First-principles data

optB88-vdW on rev-vdW-DF2 geometries run on anatase-type TiO2 with a clean exposed (101) plane, ordered monolayer of the carboxylic acid C8H8O2 (R-COOH → RCOO* + H*, R = benzyl, H* on a surface anion), 2-molecule cell, 3.45 molecules/nm² (remark: this kind of calculation missed its lab check; such changes were mostly too negative) finished: ΔWF upon coating (vacuum-level offset, band bending not included) = -1.15 eV
BEEF-vdW on rev-vdW-DF2 geometries run on adsorbate-free Al(111) surface, ordered monolayer of the amine C6H7N (R-NH2 → RNH2*, R = phenyl), 2-molecule cell, 4.15 molecules/nm² (remark: this kind of calculation missed its lab check; such changes were mostly too negative; a thicker slab binds a little more weakly; not every molecule is bonded to the surface) finished: WF shift vs. uncoated substrate = -1.40 eV